Relaxed structures from a DFT study of F on O's site next to N on O's site in Sc2O3 (Ia-3)

They can include metastable forms, forms that only their symmetry keeps from distorting, and reference structures, such as a clean host or a free molecule. Many lattices were held, and may come from another functional. Learned potentials proposed many of the starting structures, and made any amorphous part.

A supercell with the defect (1 F, 1 N, 46 O and 32 Sc atoms, charge -1, net moment 1 μB), relaxed in r2SCAN:
80
Lattice="0 9.8337 0 0 0 -9.8337 -9.8337 0 0" pbc="T T T"
Sc -0.013 0.084 -9.753
Sc -7.371 2.806 -9.832
Sc -4.952 4.958 -9.791
Sc -7.165 7.648 -9.659
O -8.536 6.217 -8.961
O -6.313 1.319 -8.886
O -3.519 3.641 -8.885
O -1.376 8.569 -8.897
O -8.894 3.535 -8.551
O -0.926 1.416 -8.534
O -1.299 5.86 -8.452
O -3.937 6.324 -8.539
O -5.739 8.572 -8.471
O -8.506 8.893 -8.475
O -3.603 0.978 -8.437
O -6.205 3.948 -8.436
Sc 0.001 7.386 -7.755
Sc -4.906 2.459 -7.73
Sc -6.998 0.026 -7.375
Sc -2.129 0.007 -7.364
Sc -2.81 4.927 -7.379
Sc -7.685 5.009 -7.447
Sc -9.809 2.485 -7.013
Sc -4.998 7.308 -7.043
O -8.541 0.942 -6.314
O -1.284 3.981 -6.318
O -3.629 8.905 -6.308
O -5.849 1.393 -6.207
O -3.967 3.525 -6.198
O -6.22 5.799 -6.208
O -8.892 6.333 -6.221
O -0.937 8.452 -6.213
O -1.381 1.296 -5.853
O -8.437 3.637 -5.86
O -3.533 6.202 -5.854
O -6.332 8.535 -5.836
Sc -9.822 0.006 -4.912
Sc -7.373 2.122 -4.927
Sc -2.457 2.81 -4.921
Sc -9.816 4.902 -4.949
Sc -4.912 4.918 -4.894
Sc -7.372 7.014 -4.888
Sc -2.489 7.741 -4.95
Sc -4.913 9.82 -4.927
O -3.524 1.288 -3.99
O -6.299 3.62 -3.974
O -1.4 6.203 -4.005
O -8.463 8.53 -3.92
O -6.207 0.959 -3.551
O -8.898 1.414 -3.649
O -0.94 3.53 -3.639
O -5.863 6.297 -3.615
O -3.974 8.445 -3.643
O -3.62 3.967 -3.511
O -8.562 5.838 -3.533
O -1.298 8.891 -3.542
Sc -0.067 7.318 -2.896
Sc -4.912 2.461 -2.811
Sc -7.638 0.005 -2.451
Sc -7.02 4.897 -2.452
Sc -2.809 9.831 -2.46
Sc -2.123 4.912 -2.449
Sc 0 2.449 -2.121
Sc -4.957 7.409 -2.103
O -1.278 0.927 -1.378
O -8.557 3.959 -1.404
O -3.613 5.852 -1.368
N -6.257 8.852 -1.353
O -3.946 1.421 -1.307
O -5.866 3.5 -1.289
O -0.928 6.32 -1.32
F -9.062 8.444 -1.295
O -1.405 3.623 -0.958
O -6.315 6.14 -0.963
O -3.489 8.559 -0.956
O -8.453 1.269 -0.938
Sc -4.955 0.007 -0.059
Sc -2.482 2.119 0
Sc -0.013 4.908 -0.006
Sc -2.468 7.032 -0.013

A supercell with the defect (1 F, 1 N, 46 O and 32 Sc atoms, charge -1, net moment 1 μB), relaxed in HSE06:
80
Lattice="0 9.8337 0 0 0 -9.8337 -9.8337 0 0" pbc="T T T"
Sc -0.012 0.084 -9.754
Sc -7.373 2.806 -9.831
Sc -4.942 4.948 -9.8
Sc -7.151 7.635 -9.638
O -8.544 6.217 -8.965
O -6.314 1.323 -8.879
O -3.519 3.64 -8.882
O -1.372 8.57 -8.894
O -8.891 3.54 -8.553
O -0.927 1.414 -8.534
O -1.302 5.865 -8.455
O -3.939 6.318 -8.542
O -5.73 8.585 -8.465
O -8.502 8.888 -8.479
O -3.601 0.983 -8.439
O -6.202 3.949 -8.44
Sc -9.833 7.386 -7.756
Sc -4.907 2.459 -7.727
Sc -7.677 5.018 -7.45
Sc -6.998 0.026 -7.372
Sc -2.13 0.007 -7.364
Sc -2.81 4.927 -7.378
Sc -9.809 2.486 -7.015
Sc -5.007 7.303 -7.049
O -8.541 0.945 -6.312
O -1.285 3.978 -6.316
O -3.627 8.906 -6.302
O -5.852 1.39 -6.204
O -3.964 3.526 -6.197
O -6.22 5.792 -6.196
O -8.889 6.33 -6.225
O -0.94 8.454 -6.215
O -1.38 1.297 -5.857
O -8.44 3.635 -5.862
O -3.537 6.203 -5.858
O -6.331 8.531 -5.836
Sc -9.817 4.9 -4.951
Sc -2.491 7.741 -4.951
Sc -9.824 0.005 -4.914
Sc -7.375 2.124 -4.926
Sc -2.457 2.807 -4.92
Sc -4.911 4.917 -4.89
Sc -7.373 7.012 -4.888
Sc -4.913 9.819 -4.926
O -3.525 1.287 -3.986
O -6.299 3.619 -3.966
O -1.401 6.203 -4.007
O -8.466 8.527 -3.921
O -6.207 0.962 -3.551
O -8.897 1.41 -3.649
O -0.942 3.531 -3.639
O -5.868 6.294 -3.609
O -3.973 8.447 -3.641
O -3.619 3.961 -3.513
O -8.563 5.84 -3.537
O -1.301 8.888 -3.547
Sc -0.069 7.318 -2.902
Sc -4.912 2.458 -2.81
Sc -7.021 4.898 -2.451
Sc -2.122 4.911 -2.452
Sc -2.808 9.83 -2.459
Sc -7.634 0.004 -2.45
Sc 0.001 2.448 -2.122
Sc -4.96 7.412 -2.1
O -1.279 0.931 -1.375
O -8.557 3.956 -1.403
O -3.611 5.854 -1.369
O -3.944 1.418 -1.308
O -5.866 3.501 -1.288
O -0.933 6.317 -1.325
F -9.085 8.462 -1.31
N -6.263 8.848 -1.345
O -1.404 3.622 -0.962
O -6.308 6.136 -0.958
O -3.491 8.558 -0.957
O -8.456 1.271 -0.941
Sc -4.958 0.009 -0.059
Sc -2.48 2.118 0
Sc -0.014 4.908 -0.007
Sc -2.468 7.033 -0.014

A supercell with the defect (1 F, 1 N, 46 O and 32 Sc atoms, charge -1, net moment 1 μB), relaxed in PBEsol:
80
Lattice="0 9.8337 0 0 0 -9.8337 -9.8337 0 0" pbc="T T T"
Sc -0.015 0.089 -9.752
Sc -7.369 2.809 -9.832
Sc -4.954 4.961 -9.788
Sc -7.166 7.66 -9.668
O -8.525 6.217 -8.955
O -6.312 1.316 -8.881
O -3.521 3.64 -8.88
O -1.372 8.57 -8.895
O -0.929 1.414 -8.532
O -8.894 3.536 -8.55
O -1.296 5.863 -8.455
O -3.934 6.321 -8.536
O -5.745 8.56 -8.472
O -8.504 8.891 -8.483
O -3.603 0.978 -8.44
O -6.208 3.945 -8.44
Sc -9.828 7.387 -7.761
Sc -4.907 2.459 -7.734
Sc -6.993 0.022 -7.372
Sc -2.122 0.007 -7.363
Sc -2.813 4.926 -7.379
Sc -7.698 4.998 -7.444
Sc -9.811 2.483 -7.006
Sc -4.99 7.31 -7.03
O -8.54 0.942 -6.31
O -1.285 3.978 -6.314
O -3.627 8.908 -6.304
O -5.85 1.389 -6.205
O -3.965 3.528 -6.197
O -6.222 5.802 -6.218
O -8.893 6.323 -6.224
O -0.937 8.455 -6.214
O -1.38 1.297 -5.855
O -8.44 3.633 -5.86
O -3.535 6.205 -5.855
O -6.323 8.532 -5.835
Sc -9.823 0.005 -4.912
Sc -7.375 2.116 -4.926
Sc -2.459 2.816 -4.92
Sc -9.818 4.9 -4.947
Sc -4.914 4.918 -4.897
Sc -7.373 7.007 -4.892
Sc -2.487 7.748 -4.949
Sc -4.912 9.822 -4.925
O -3.527 1.29 -3.985
O -6.298 3.62 -3.973
O -1.399 6.203 -4.006
O -8.464 8.529 -3.923
O -8.899 1.411 -3.649
O -0.942 3.531 -3.636
O -5.866 6.295 -3.618
O -3.972 8.45 -3.642
O -6.208 0.963 -3.549
O -3.621 3.967 -3.515
O -8.562 5.838 -3.538
O -1.3 8.889 -3.546
Sc -0.069 7.316 -2.903
Sc -4.912 2.463 -2.815
Sc -7.643 0.008 -2.455
Sc -7.014 4.897 -2.452
Sc -2.815 9.832 -2.458
Sc -2.118 4.911 -2.447
Sc 0 2.45 -2.114
Sc -4.956 7.41 -2.1
O -1.28 0.931 -1.373
O -8.556 3.957 -1.4
O -3.611 5.855 -1.366
N -6.257 8.854 -1.351
O -3.946 1.417 -1.307
O -5.867 3.505 -1.29
O -0.927 6.316 -1.322
F -9.066 8.454 -1.305
O -1.402 3.624 -0.958
O -6.312 6.146 -0.967
O -3.493 8.558 -0.958
O -8.454 1.27 -0.941
Sc -4.956 0.004 -0.057
Sc -2.484 2.116 0.001
Sc -0.009 4.909 -0.004
Sc -2.468 7.026 -0.013

A supercell with the defect (1 F, 1 N, 46 O and 32 Sc atoms, charge -1, net moment 1 μB), relaxed in RPBE:
80
Lattice="0 9.8337 0 0 0 -9.8337 -9.8337 0 0" pbc="T T T"
Sc -2.483 2.12 -9.832
Sc -4.958 4.965 -9.787
Sc -0.01 0.089 -9.748
Sc -7.166 7.657 -9.666
O -8.527 6.216 -8.968
O -6.323 1.315 -8.887
O -3.512 3.647 -8.888
O -1.382 8.574 -8.9
O -8.899 3.527 -8.557
O -0.924 1.426 -8.536
O -3.938 6.335 -8.54
O -5.734 8.562 -8.474
O -8.507 8.897 -8.466
O -3.606 0.975 -8.431
O -6.205 3.949 -8.427
O -1.294 5.859 -8.444
Sc -9.831 7.387 -7.757
Sc -4.906 2.459 -7.73
Sc -7.69 5.009 -7.451
Sc -6.996 0.024 -7.372
Sc -2.129 0.006 -7.364
Sc -2.809 4.927 -7.38
Sc -9.808 2.486 -7.011
Sc -4.996 7.307 -7.038
O -8.545 0.938 -6.321
O -1.28 3.984 -6.325
O -3.634 8.906 -6.317
O -5.844 1.4 -6.201
O -3.97 3.517 -6.194
O -6.218 5.793 -6.221
O -8.897 6.34 -6.219
O -0.933 8.444 -6.209
O -1.389 1.292 -5.851
O -8.426 3.643 -5.862
O -3.525 6.199 -5.85
O -6.34 8.538 -5.83
Sc -9.821 0.004 -4.912
Sc -7.374 2.123 -4.928
Sc -2.457 2.81 -4.921
Sc -9.816 4.901 -4.949
Sc -4.911 4.918 -4.895
Sc -7.373 7.013 -4.889
Sc -2.487 7.742 -4.95
Sc -4.912 9.82 -4.926
O -3.515 1.284 -3.992
O -6.308 3.623 -3.977
O -1.409 6.199 -4.01
O -8.454 8.531 -3.92
O -8.902 1.421 -3.655
O -0.937 3.522 -3.642
O -5.86 6.305 -3.621
O -3.976 8.438 -3.646
O -6.201 0.958 -3.541
O -3.624 3.97 -3.505
O -8.566 5.833 -3.527
O -1.293 8.893 -3.533
Sc -0.068 7.315 -2.897
Sc -4.912 2.463 -2.81
Sc -7.633 0.004 -2.451
Sc -7.021 4.896 -2.453
Sc -2.808 9.832 -2.459
Sc -2.125 4.913 -2.448
Sc 0 2.447 -2.122
Sc -4.956 7.411 -2.103
O -1.271 0.921 -1.384
O -8.562 3.96 -1.413
O -3.62 5.853 -1.377
N -6.251 8.856 -1.358
O -3.948 1.429 -1.305
O -5.861 3.496 -1.284
O -0.928 6.326 -1.317
F -9.049 8.42 -1.279
O -1.414 3.626 -0.956
O -6.329 6.143 -0.965
O -3.482 8.564 -0.952
O -8.442 1.263 -0.937
Sc -4.957 0.009 -0.063
Sc -7.371 2.806 0.001
Sc -0.014 4.907 -0.006
Sc -2.468 7.033 -0.014
